Computed values

FeRuO4(001) slab in P21/c, outermost layer 2 O, subsurface FeRu / DFT-r2SCAN / Δz of surface O (positive away from the slab center) -0.07 Å
Cu5Cr2O10 in P-1 / DFT-r2SCAN / E_form -1.21 eV atom⁻¹
CuAu-ordered GaAlAs2 in P-4m2, native arsenic interstitial, Δμ at the growth limit of lowest defect ΔH_f / r2SCAN with HSE06 band edges / defect formation energy at mid-gap 3.33 eV
α-quartz GeO2, B_i migration, q=+1 / RPA+ on r2SCAN's orbitals (remark: this method missed its lab check) / 3D migration barrier 2.94 eV
Zr0.741Te0.259Se2 in P-3m1, random alloy / r2SCAN+rVV10 / average Zr–Se nearest-neighbor distance 2.70 Å / average Te–Se nearest-neighbor distance 2.77 Å
LiInSe2 in Pna21, fluorine-on-selenium substitution, 4a (0.08, 0.12, 0.37) / r2SCAN+rVV10 with HSE06 band edges / FWHM at 300 K of the luminescence from hole capture by a centre of charge -1 0.48 eV
Ca2SnO4 in Pbam, calcium-site vacancy / r2SCAN with HSE06 band edges (remark: further charges may be stable) / no-phonon line energy for electron trapping by the defect in charge state -1 2.85 eV / lattice relaxation energy for electron capture by the -1 charge state 1.15 eV / mean energy of the phonons coupled to electron capture by a center of charge -1 52 meV / lower-bound estimate of the Huang–Rhys parameter S for electron trapping in charge state -1 22.1 / classical barrier height E_b for radiationless electron capture at defect charge -1 0.63 eV / vertical emission energy for radiative electron capture by the -1 state 1.71 eV
Eu2Rh5B4(111) slab in Fmmm, outermost layer a half-occupied layer of Rh, subsurface Eu / DFT-r2SCAN / Δz of surface Rh (positive away from the slab center) -0.10 Å